[r2SCAN+rVV10] Ag_4 cluster on the clean GaN(10-10) surface, unreacted with the surface (remark: this method missed its lab check): energy of the heaped or upright form less the flat-lying form = 0.52 eV
[GGA-PBEsol] 5-atom tungsten nucleus on the clean α-Al2O3(0001) surface, unreacted with the surface (remark: the same calculation in r2SCAN+rVV10 missed its lab check; the flat form isn't level): energy of the heaped or upright form less the flat-lying form = -0.81 eV
[r2SCAN+rVV10] a 5-atom Rh cluster on bare TiC(100), unreacted with the surface (remark: this method missed its lab check; a larger cell may hold a lower, longer shape; rests on an intact structure that is metastable against reacting with the surface): energy of the heaped or upright form less the flat-lying form = 0.48 eV
[r2SCAN+rVV10] adsorbed nickel cluster of 5 atoms on clean distorted cubic TaN(100), unreacted with the surface (remark: this method missed its lab check; the slab's magnetism may be an artefact; a soft, vacancy-free slab, unlike the real crystal; the flat form isn't level): energy of the heaped or upright form less the flat-lying form = -0.06 eV
[HSE06+D3(BJ)//r2SCAN+rVV10] Ir4 adsorbed on clean wurtzite ZnO(10-10), unreacted with the surface (remark: the same calculation in r2SCAN+rVV10 missed its lab check; rests on an intact structure that is metastable against reacting with the surface; the flat form isn't level): energy of the heaped or upright form less the flat-lying form = 0.18 eV
[HSE06+D3(BJ)//r2SCAN+rVV10] Cu_n (n = 6) on an α-cristobalite SiO2(101) slab with 4.9 surface Si-H bonds per nm², unreacted with the surface (remark: the same calculation in r2SCAN+rVV10 missed its lab check; rests on an intact structure that is metastable against reacting with the surface; the flat form isn't level): energy of the heaped or upright form less the flat-lying form = -0.36 eV
[r2SCAN+rVV10] Ag6 cluster on H-terminated Si(111) (one H per top Si atom), unreacted with the surface (remark: this method missed its lab check; a larger cell may hold a lower, longer shape; rests on an intact structure that is metastable against reacting with the surface): energy of the heaped or upright form less the flat-lying form = -0.09 eV
[rev-vdW-DF2] clean m-HfO2(-111) surface with an adsorbed Co_3 cluster, unreacted with the surface (remark: the same calculation in r2SCAN+rVV10 missed its lab check; the heaped form may be barely stable, or a saddle): energy of the heaped or upright form less the flat-lying form = 0.37 eV
[rev-vdW-DF2] a 3-atom Ta cluster on bare AlN(10-10), unreacted with the surface (remark: the same calculation in r2SCAN+rVV10 missed its lab check; the flat form isn't level): energy of the heaped or upright form less the flat-lying form = 1.59 eV
[HSE06+D3(BJ)//r2SCAN+rVV10] a 6-atom Rh cluster on bare rutile TiO2(110), unreacted with the surface (remark: the same calculation in r2SCAN+rVV10 missed its lab check; the program warned about an electronic state; depends on the slab's thickness): energy of the heaped or upright form less the flat-lying form = -0.44 eV
[RPBE] a 4-atom Co cluster on TiN(111), with a full layer of F in the places of the next N, unreacted with the surface (remark: the same calculation in r2SCAN+rVV10 missed its lab check; rests on an intact structure that is metastable against reacting with the surface; an idealized termination): energy of the heaped or upright form less the flat-lying form = -0.14 eV
[HSE06+D3(BJ)//r2SCAN+rVV10] a 6-atom Pt cluster on bare β-Si3N4(0001), unreacted with the surface (remark: the same calculation in r2SCAN+rVV10 missed its lab check; the surface is metastable, as it has a lower form; the flat form isn't level): energy of the heaped or upright form less the flat-lying form = 1.43 eV